Calculated properties

RPA@PBEsol gives TaNi7 in Fm-3m (remark: doubtful: it includes the strain energy of another functional's geometry) a heat of formation of -0.11 eV/atom.

LDA predicts that Ti5Mo in P-3m1 has a heat of formation of -0.01 eV/atom.

optB88-vdW predicts that Re5In in Cmmm has a heat of formation of 0.40 eV/atom.

rMS-RPBEl gives Hf5PbSe8 in C2/m (remark: doubtful: it includes the strain energy of another functional's geometry) a heat of formation of -0.94 eV/atom.